{"formula": "BaCaTi2O6", "sg": "P4/mmm", "xc": "LDA", "unit-cell parameter a [angstrom]": 3.872, "c-axis lattice parameter [angstrom]": 7.725, "ρ_calc [g/cm3]": 5.291, "mean NN distance [angstrom]": 2.075, "average nearest-neighbor distance around Ca (CN = 12) [angstrom]": 2.686}